Simulation summary

[harmonic transition-state theory on optB88-vdW//rev-vdW-DF2] H-transfer step from adsorbed AlH2Cl to the Cu(111) surface, AlH2Cl* → AlHCl* + H* (remark: the same calculation in rev-vdW-DF2 missed its lab check on barriers): log10 of the forward rate constant in s⁻¹ (200 °C) = 12.6, log10 of the forward rate constant in s⁻¹ (300 °C) = 12.6, log10 of the forward rate constant in s⁻¹ (400 °C) = 12.7, log10 of the backward rate constant in s⁻¹ (300 °C, per site at unit coverages) = 11.7, log10 of the reaction probability per collision from the gas (300 °C) = 0.0
[HSE06 on r2SCAN+rVV10 geometries] layered hexagonal polymorph of Al0.75Sc0.25N (kept unbuckled) with zinc on 18.8% of the metal sites and 6.25% of the nitrogen sites vacant for charge balance, zero stress, one Al27Sc12Zn9N45 special quasirandom structure (SQS) (remark: not checked against measurements): highest filled level relative to the wurtzite phase's (aligned at the anions) = 0.60 eV, lowest empty level relative to the wurtzite phase's (aligned at the anions) = 0.24 eV
[optB88-vdW//rev-vdW-DF2] iridium dioxide (IrO2) in P42/mnm (remark: not checked against measurements): formation energy = -1.02 eV/atom [experiment: formation enthalpy -241.5 kJ/mol (298 K)]
[HSE06-D3(BJ)//r2SCAN+rVV10] bare amorphous InGaZnO4, reaction HfCl3* → HfCl2* + Cl* (further dissociation; following HfCl4 → HfCl3* + Cl*; the grafted Hf is bonded to three O of the surface), 1.16 nm² cell (remark: not checked against measurements; one patch of a glass that a learned potential made; other bonds change too): reaction energy = 0.26 eV
[B2GP-PLYP-D3(BJ)//ωB97X-D3(BJ)] gaseous C(OH)2, name: dihydroxocarbon (remark: not checked against measurements): vertical ionization energy = 9.71 eV, adiabatic ionization energy = 8.90 eV, adiabatic electron affinity (the anion is in loosely held pieces) = 1.65 eV, anion vertical detachment energy (the anion is in loosely held pieces) = 1.14 eV
[r2SCAN+rVV10] (La, W) co-doped monoclinic Hf0.5Zr0.5O2 (P21/c) with 12.5% La and 6.25% W on the cation sites, zero stress, one Hf13Zr13La4W2O64 special quasirandom structure (SQS) (remark: the monoclinic phase is strongly distorted; linear only in small fields): mean static permittivity (at fixed strain) = 32.9, lowest principal static permittivity (at fixed strain) = 19.0, middle principal static permittivity (at fixed strain) = 29.5, highest principal static permittivity (at fixed strain) = 50.3
[r2SCAN on r2SCAN+rVV10 geometries] Re-substituted 2H-MoSe2 (P63/mmc, 3.12% of Mo replaced, N_Re = 5.0×10²⁰ cm⁻³), layered bulk, neutral dopants in a periodic supercell, undoped r2SCAN+rVV10 lattice parameters, without SOC (remark: the same calculation in HSE06 missed its lab check): computed change in the band gap on doping (between the host-like band edges) = -0.021 eV
[B2GP-PLYP-D3(BJ)//ωB97X-D3(BJ)] gaseous HfCl4(PH3), name: tetrachloro(phosphine)hafnium (remark: not checked against measurements): vertical ionization energy = 10.44 eV, adiabatic ionization energy = 9.68 eV, vertical electron affinity = 0.46 eV, adiabatic electron affinity = 0.98 eV, anion vertical detachment energy = 1.75 eV
[vdW-DF2] RuCp2 adsorbed on bare RuAl(110), coverage 1.00 per nm², intact (remark: the same calculation in r2SCAN+rVV10 missed its lab check; at best metastable, as a reacted form is lower in r2SCAN+rVV10): adsorption energy (negative if bound) = -0.50 eV
[HSE06 on r2SCAN geometries] amorphous multicomponent oxide with In, Ga and Zn cations in a mole ratio of 5:1:6, O atom (of a hydroxyl; neighbours Zn at 2.09 Å (which has 4 O), In at 2.32 Å (6 O), In at 2.39 Å (5 O); H at 0.968 Å; 0.97 Å from the defect) at interstitial H (charge +1; as a hydroxyl; nearest metals Zn at 2.6 Å, In at 2.7 Å, In at 2.7 Å, In at 2.9 Å and Zn at 2.9 Å) (remark: such values missed their lab check; a learned potential made the glass): quadrupole coupling C_Q of ¹⁷O = -6.83 MHz, field-gradient asymmetry η = 0.44
[RPBE + defect scattering theory] copper dialuminide (CuAl2) in I4/mcm, Rh substitutional on Al (remark: not checked against measurements): residual resistivity in the dilute limit (averaged over directions) = 10.5 μΩ cm per at.%
[PBEsol ΔSCF on r2SCAN+rVV10 geometries] α-Al2O3 (0001) (hydroxylated, bridging OH: 15.3 nm⁻²), C atom (in a molecule with no bond to the surface; bonded to H and 2 C; one of 5 alike) of intact adsorbed aniline, adsorption density 0.73 nm⁻² (remark: not checked against measurements): core-level C 1s binding-energy shift (relative to C bonded to H and 2 C in gaseous aniline, 1.39 and 1.40 Å from its heavy neighbours) = -0.53 eV
[transition-state theory on r2SCAN+rVV10] amorphous SiO2 surface with an OH density of 4.1 nm⁻², full inhibitor layer of imidazole (bound by imidazole → imidazole*), 1.45 nm² slab cell, inhibitor loading 4.8 molecules/nm² (remark: this method missed its lab check on layers' densities and losses; one patch of a glass that a learned potential made; the slab has a lower form; this layer may not form): log10 of the rate constant of molecular desorption in s⁻¹ (150 °C) = 8.1, log10 of the rate constant of molecular desorption in s⁻¹ (250 °C) = 9.8, log10 of the rate constant of molecular desorption in s⁻¹ (350 °C) = 10.9, log10 of the rate constant of molecular desorption in s⁻¹ (450 °C) = 11.7
[r2SCAN+rVV10] zinc blende AlN co-doped with 25% Zn and 25% Zr on the cation sites, zero stress, one Al24Zn12Zr12N48 special quasirandom structure (SQS) (remark: not checked against measurements): lattice constant a = 4.570 Å
[PBEsol] Ni2Al3 in P-3m1, hydrogen displaced off-center from the aluminum lattice site, Al sublattice, 2d sites (remark: not checked against measurements): formation energy relative to that of H's most stable site (extreme Ni-rich limit, where a native defect costs no energy) = 1.86 eV, formation energy relative to that of H's most stable site (extreme Al-rich limit, where a native defect costs no energy) = 2.47 eV, formation energy relative to that of H's most stable site (chemical potentials midway between their two extremes) = 2.16 eV
[HSE06] zinc-blende InP in F-43m, interstitial In, charge +2, spin 1/2, about Td symmetry, nucleus: In with 4 P at 2.54 to 2.64 Å, 5.26 Å from the atom with the most spin, mean of 4 alike: net spin on the atom (in its Voronoi cell) = 0.058 electrons, net s spin on the atom (in its PAW sphere) = 0.016 electrons, net p spin on the atom (in its PAW sphere) = 0.048 electrons, net d spin on the atom (in its PAW sphere) = 0.003 electrons
[harmonic transition-state theory on r2SCAN+rVV10//rev-vdW-DF2] elementary reaction SiH3CH3* → CH3* + SiH3* on the Sc–Si termination of ScSi(010) (indices for a cell with c < a < b) (remark: the same calculation in rev-vdW-DF2 missed its lab check on barriers; the program warned about an electronic state): log10 of the backward rate constant in s⁻¹ (300 °C, per site at unit coverages) = 7.3
[r2SCAN+rVV10] bare GaP (001) slab with a mixed-dimer 2×4 reconstruction, reaction Ga(CH3)3(g) → Ga(CH3)2* + CH3* (dissociative adsorption; Ga(CH3)2 goes to the P atom and CH3 to the Ga atom) at the two atoms of one dimer (bare Ga and bare P), surface supercell of 2.36 nm² (remark: not checked against measurements): adsorption energy before reaction (negative if bound) = -0.86 eV, reaction energy (from the separated reactants to the product) = -1.40 eV
[RPBE//rev-vdW-DF2] decomposition of adsorbed Al(acac)(N(CH3)2)2 to adsorbed Al(acac)(N(CH3)2) and adsorbed N(CH3)2 on the Al/Sc-terminated (111) surface of Al3Sc, acac: acetylacetonate (remark: this method puts whole depositions too far uphill): reaction energy (each species adsorbed separately) = -0.59 eV
[ωB97X-D3(BJ)] gaseous MnCl(CO)⁺, sextet, cation of: carbonylchloromanganese: zero-point energy = 0.230 eV, lowest harmonic wavenumber = 40 cm-1, highest harmonic wavenumber = 2370 cm-1
[rev-vdW-DF2] Ta((CH3)3CN)(N(CH3)2)3 adsorbed on Si-terminated TaSi2(10-12) (remark: this method missed its lab check): adsorption energy (negative if bound) = -2.30 eV, formation energy (against Ta(s), CH4(g), NH3(g) and H2(g)) = 5.46 eV
[rev-vdW-DF2] H-transfer step from adsorbed CH3OH to the Ru(10-11) surface, CH3OH* → CH3O* + H* (remark: not checked against measurements): reaction energy (each species adsorbed separately) = -0.95 eV
[PBE0-D3(BJ)//ωB97X-D3(BJ)] the gas-phase dissociative electron attachment e⁻ + CuCp(OH2) → CuCp⁻ + H2O (remark: not checked against measurements; a structure keeps a stray imaginary mode): thermochemical threshold energy at 0 K = -0.03 eV
[HSE06 on r2SCAN geometries] amorphous-phase In2O3, O atom (bonded to 4 In; 2.90 Å from the defect) at an O vacancy (charge 0; the missing O was bonded to 3 In; nearest metals In at 1.5 Å, In at 1.8 Å, In at 3.0 Å, In at 3.6 Å and In at 3.7 Å) (remark: such values missed their lab check; a learned potential made the glass): quadrupole coupling C_Q of ¹⁷O = 2.89 MHz
[B2GP-PLYP-D3(BJ)//ωB97X-D3(BJ)] gaseous IrO2F, name: fluorodioxoiridium (remark: not checked against measurements): vertical electron affinity = 1.89 eV, adiabatic electron affinity = 2.35 eV, anion vertical detachment energy = 3.33 eV
[HSE06 (relaxed in HSE06)] N occupying the oxygen site in amorphous 4:2:3 In-Ga-Zn oxide, mean of the values at the individual sites (remark: a learned potential made the glass; not checked against measurements, and a related check on crystals missed; the RPA puts such levels lower in energy): transition level below conduction band (+1/-1) = 0.78 eV
[r2SCAN-D4//ωB97X-D3(BJ)] gaseous Zn(NH2)2, name: diamidozinc (remark: not checked against measurements; the ion is at best metastable): adiabatic electron affinity = -0.15 eV, anion vertical detachment energy = 0.55 eV
[r2SCAN+rVV10//rev-vdW-DF2] CH2CHCCH2* + O* -> CH2CHCCH* + OH* on Rh (211) (remark: not checked against measurements; the slab's lower magnetic state isn't used): reaction energy (each species adsorbed separately) = -0.76 eV
[LAK + Boltzmann transport with a constant mean free path] Sc5Re2C7 in Cmmm, at the r2SCAN equilibrium geometry, lattice constants ordered c < a < b (remark: not checked against measurements): transverse orbital magnetoresistance Δρ/ρ (averaged over three axes, with field times mean free path at 100 T nm) = 1.6 %, transverse orbital magnetoresistance Δρ/ρ (averaged over three axes, with field times mean free path at 1000 T nm) = 52 %, longitudinal orbital magnetoresistance Δρ/ρ (averaged over three axes, with field times mean free path at 100 T nm) = 0.90 %, longitudinal orbital magnetoresistance Δρ/ρ (averaged over three axes, with field times mean free path at 1000 T nm) = 21 %
[HSE06 on r2SCAN+rVV10 geometries] wurtzite AlN with Y on 16.7% of the cation sites, (0001) film at 0% biaxial strain, one quasi-random Al40Y8N48 cell, lowest unconstrained path found for polarization reversal in 48 formula units (remark: not checked against measurements): switching barrier = 56.1 meV per formula unit
[LAK + Boltzmann transport with a constant relaxation time] cubic dititanium carbide, after r2SCAN structural relaxation (remark: the same calculation in r2SCAN missed its lab check on Hall coefficients for a constant mean free path): ordinary weak-field Hall coefficient at 295 K (negative if electron-like) = 1.10 ×10⁻¹⁰ m³/C
[LDA on r2SCAN+rVV10 geometries] a shorted capacitor of wurtzite AlN (0001) between Ir(111) electrodes, 8 cation planes thick, fcc Ir strained to fit the film, abrupt single-domain model (remark: the same calculation in HSE06 missed its lab check): electron barrier (interface that the polarization points away from) = 2.80 eV, electron barrier (interface that the polarization points toward) = 2.98 eV, hole barrier (interface that the polarization points away from) = 1.52 eV, hole barrier (interface that the polarization points toward) = 1.34 eV